Computed values

When a scandium substitutional on hafnium in HfZrO4 (Pc) (polar orthorhombic phase, Hf and Zr in alternate (001) planes, charge 0, spin 1/2, about C1 symmetry, nucleus: Sc with 7 O at 2.11 to 2.32 Å, part of the defect, 2.16 Å from the atom with the most spin) is calculated with r2SCAN on HSE06 geometries (remark: transition-metal guests' couplings missed their lab check; a lower, rearranged state exists), the isotropic component of the ⁴⁵Sc hyperfine interaction is -16.5 MHz and the ⁴⁵Sc dipolar hyperfine coupling constant T (A∥ = a_iso + 2T) is -0.25 MHz.